Simulation summary

[PBE0-D3(BJ)//ωB97X-D3(BJ)] gaseous AlH(OtBu), name: (tert-butoxo)hydridoaluminium (remark: not checked against measurements): vertical ionization potential = 7.49 eV, ionization energy (adiabatic, cation rearranged) = 6.63 eV, electron affinity at the fixed neutral geometry = 0.65 eV, EA (adiabatic) = 1.05 eV, negative-ion vertical detachment energy = 1.40 eV
[harmonic transition-state theory on r2SCAN+rVV10//rev-vdW-DF2] the reaction NbF* → Nb* + F* on Si-terminated NbSi2(10-12) (remark: the same calculation in rev-vdW-DF2 missed its lab check on barriers; the surface itself rearranges; the saddle has no imaginary mode on a rigid slab; an earlier saddle may be higher): log10(k_rev/s⁻¹) at 300 °C, per site at unit coverages = 10.8
[transition-state theory on optB88-vdW//r2SCAN+rVV10] amorphous Si3N4 with 4.3 NH2 and 4.3 NH per nm², reaction [C2F3O2]* + Mo(CO)6 → [C2F3O2]Mo(CO)5* + CO at a full inhibitor layer of CF3COOH (bound by CF3COOH + NH2* → C2O2F3* + NH3; 3.4 per nm²), 1.16 nm² cell, gas at 10 Pa (remark: not checked against measurements; its edge-sharing tetrahedra may be unusually reactive; one patch of a glass that a learned potential made; the slab has a lower form; with estimated vibrations): activation energy of the reaction from the adsorbed state, from the local Arrhenius slope at 250 °C = 1.39 eV, base-10 logarithm of the unimolecular rate constant from the adsorbed state in s⁻¹ at 250 °C = -0.8, log10 of the rate constant of the reverse reaction in s⁻¹ at 250 °C = 10.6, lg of the reactive collision probability at the surface at 250 °C = -10.7
[r2SCAN+rVV10//rev-vdW-DF2] CH adsorbed on the Si-terminated TiSi(210) surface (b < c < a) (remark: the same calculation in rev-vdW-DF2 missed its lab check): ΔEf [CH4(g)/H2(g) reference] = 1.28 eV
[PBE0-D3(BJ)//ωB97X-D3(BJ)] gas-phase ion-pair formation e⁻ + SiH2(OMe)2 → SiH(OMe)2⁺ + H⁻ + e⁻ (remark: not checked against measurements): thermochemical threshold Eth(0 K) = 9.68 eV
[optB86b-vdW on r2SCAN geometries] TiAl3 [I4/mmm], Ru on Ti's site, rich limits set by the pure elements or spontaneous vacancies, ignoring other compounds (remark: not checked against measurements): Ru impurity formation energy in the Ti-rich limit, referenced to bulk Ru = 0.14 eV, Ru impurity formation energy in the Al-rich limit, referenced to bulk Ru = -1.47 eV
[r2SCAN ΔSCF] silicon-I, In–Zn complex (In_Si–Zn_Si), charge -1, atom: In with 3 Si at 2.52 Å and 1 Zn at 2.85 Å, part of the defect (remark: such values missed their lab check, which had only other elements; one k-point can split like atoms by about 0.3 eV): initial-state In 3d binding-energy shift with respect to the In_Si defect with charge -1 = 0.70 eV
[transition-state theory on ωB97M-V//r2SCAN+rVV10] a-Al2O3 with an OH site density of 7.2 sites/nm², reaction O-H* + MoO2Cl2 → O-MoO2Cl* + HCl at a full inhibitor layer of HCOOH (bound by HCOOH + OH* → CHO2* + H2O; 4.5 per nm²), less one molecule per cell,, 10 Pa gas pressure, 1.11 nm² cell (remark: not checked against measurements; one patch of a glass that a learned potential made; the slab has a lower form; with estimated vibrations): −kB d ln k_des/d(1/T) of the gaseous product at 400 °C = 0.35 eV, log10(k_des/s⁻¹) of the gaseous product at 400 °C = 12.4
[r2SCAN+rVV10] freestanding HfO2 membrane with (110) faces and 6 cation layers, derived from the tetragonal P42/nmc polymorph, reference cell for hkl: 3.6 × 3.6 × 5.2 Å, adsorbate loading per face: 2 H2O per 26 Å² (remark: not checked against measurements; it may have no barrier to the lower form; only metastable): average bond length d_avg in cation layer 1 from the surface (mean of both sides of the slab) = 2.183 Å, average bond length d_avg in cation layer 2 from the surface (mean of both sides of the slab) = 2.122 Å, average bond length d_avg in cation layer 3 from the surface (mean of both sides of the slab) = 2.148 Å
[LDA] wurtzite Al0.67Sc0.33N doped with 8.33% La on the cation sites, film orientation (0001), 0% biaxial strain, single quasi-random Al28Sc16La4N48 supercell, mono-domain (remark: the same calculation in r2SCAN+rVV10 missed its lab check): effective thin-film piezoelectric coefficient d33,f (substrate-clamped, along the surface normal) = 13.11 pm/V
[r2SCAN+rVV10 with PBEsol's Born charges and ε∞] cadmium zirconate (CdZrO3) [R3c, No. 161] (remark: not checked against measurements): static k value (at 0 K) = 27.1
[r2SCAN] P-4m2 phase of Si3Ge in which tellurium substitutes for 4.17% of the silicon atoms (1.5×10²¹ dopants per cm³), ordered alloy, periodic array of neutral dopants, site beside 2 Si and 2 Ge, at the undoped r2SCAN lattice, site symmetry mm2, no spin-orbit coupling (remark: the same calculation in HSE06 missed its lab check; another form is close in energy, and other methods may prefer it): calculated Δ(EC − EV) of the pristine host with the same density n of jellium-compensated electrons = -0.017 eV
[PBEsol + non-self-consistent spin-orbit coupling on rescaled r2SCAN geometries] rhodium (Rh) [Fm-3m, No. 225], freestanding 0.44-nm-thick (111)-oriented thin film, 2 monolayers (remark: the relaxation wasn't fully converged): DOS at EF = 1.71 states/(eV atom)
[LAK + defect scattering theory] molybdenum (Mo) [Im-3m, No. 229], off-center N on the Mo site: Δρ0/c in the dilute limit = 9.19 μΩ cm per at.%
[HSE06] Ca-Ge co-doped wurtzite GaN with 16.7% Ca and 16.7% Ge on the cation sites, zero external stress, random alloy modelled by one Ga32Ca8Ge8N48 SQS, no domain walls (remark: the same calculation in r2SCAN+rVV10 missed its lab check): d33 piezoelectric coefficient = 4.2 pm/V, d31 piezoelectric coefficient = -2.1 pm/V, d15 piezoelectric coefficient = -3.8 pm/V, film piezoelectric modulus d33,f under substrate clamping, along c = 2.74 pm/V
[r2SCAN+rVV10//rev-vdW-DF2] CH3O on Si-terminated t-MoSi2(112), 1.24 nm² of surface per periodic cell (remark: not checked against measurements; the surface itself rearranges; may be far too high, as forms that rebuild the surface were set aside): adlayer formation energy per adsorbate at 10.5 nm⁻², from CH4(g), H2O(g) and H2(g) = 0.30 eV, adlayer formation energy per adsorbate at 11.3 nm⁻², from CH4(g), H2O(g) and H2(g) = 0.46 eV, adlayer formation energy per adsorbate at 12.9 nm⁻², from CH4(g), H2O(g) and H2(g) = 0.97 eV